First-principles data

Q: What does DFT (PBEsol) give for α-bismuth(III) oxide in P2_1/c, #14?
A: The average distance d_avg from Bi to the 5 nearest atoms is 2.324 Å.